Calculated properties

Task: estimate the hybrid DFT (HSE06) result for Tc replacing Ti in tetragonal SrTiO₃ (charge 0, spin 3/2, about C1 symmetry, nucleus: Ti with 6 O at 1.88 to 2.05 Å, 3.9 Å from the atom with the most spin, mean of 3 alike) (remark: hardly checked against measurements for such a metal; some of the distortion may be the host's own).
Answer: principal titanium-47 hyperfine parameter closest to zero 0.74 MHz, ⁴⁷Ti principal hyperfine coupling constant (intermediate in magnitude) 0.91 MHz, largest-magnitude principal value of the ⁴⁷Ti hyperfine tensor 0.93 MHz and core correction A1c to the isotropic ⁴⁷Ti HFCC 0.33 MHz

Task: estimate the hybrid DFT (HSE06) result for Ni replacing Ti in anatase (TiO₂) (charge +1, spin 1/2, about Cs symmetry, nucleus: Ti with 6 O at 1.81 to 2.17 Å, 2.17 Å from the atom with the most spin) (remark: hardly checked against measurements for such a metal; a lower, rearranged state exists).
Answer: principal titanium-47 hyperfine parameter closest to zero 2.03 MHz, ⁴⁷Ti principal hyperfine coupling constant (intermediate in magnitude) 2.15 MHz, largest-magnitude principal value of the ⁴⁷Ti hyperfine tensor 2.54 MHz and core correction A1c to the isotropic ⁴⁷Ti HFCC -0.73 MHz